DFT results

SnHf2S4Se2 (No. 164), [0001]–[1-100] shear strain: +3.6% by HSE06+D3 → theoretical minimum direct energy gap 1.746 eV, strain energy E_s 0.406 meV per atom, σ_shear 0.135 GPa
Ba2Bi2O2Te3 (C2/m) by HLE16 → theoretical minimum direct energy gap 1.732 eV
ordered Ba0.5Sr0.5YSe3 (No. 8) by HSE06 hybrid DFT → theoretical minimum direct energy gap 3.035 eV
InAlN2 (P3m1), at 2.5 GPa by HSE06 hybrid DFT → theoretical minimum direct energy gap 2.218 eV; vs measured: Al0.5In0.5N (alloy, wurtzite, P63mc): optical gap = 2.56 eV (film, sputtered on sapphire, degenerate n-type 10^20-10^21 cm-3, Burstein-Moss shifted)